La$_2$BaO$_4$ (space group P3m1)
functional: r2SCAN+rVV10
average volume per atom: 17.6 Å³ per atom